crystal	space group	method	d_avg (S site to first-shell neighbours) [Å]
Y2SnS4	C2/m	hybrid DFT (HSE06)	2.812
InAlGa2S6	Cm	hybrid DFT (HSE06)	2.411
C2HgN2S2	P21/c	HSE06+D3	1.658
LiS2	P21/c	hybrid DFT (HSE06)	1.975
Sr2AgCuS4	C2/m	DFT-PBEsol	2.306
Ca2WS5	C2	DFT (r2SCAN)	2.312
CS2	C2/c	r²SCAN+D3(BJ)	1.552
Cs2CaCd2S4	C2/m	DFT (r2SCAN)	2.575
ZnC4H4S4	C2	DFT (r2SCAN)	1.684
MgSF	C2/m	DFT (r2SCAN)	2.081
LiVS3	Cm	DFT (r2SCAN)	2.238
BiSb3S6	Pm	rVV10	2.861
WS3	P21/c	DFT-PBEsol	2.248
NaS2F2	C2/m	DFT (r2SCAN)	1.860
ScNbS4	C2/m	DFT (r2SCAN)	2.499
CsHS	P21/m	DFT (r2SCAN)	1.344
NaLi3Sr2S4	Cm	DFT (r2SCAN)	2.739
As3PS6	Pm	r²SCAN+D3(BJ)	2.623